[r2SCAN] cubic ruthenium (space group #225), (111) equi-biaxial tensile straining with free Poisson relaxation perpendicular to the plane (remark: not checked against measurements; run without spin, though a magnetic state lies lower at the highest stress; in r2SCAN an instability sets in before the peak): ideal biaxial strength (first peak of the true stress) = 44.3 GPa, engineering biaxial strain at the peak stress = 14 %, ratio of the ideal strength to the biaxial modulus = 0.059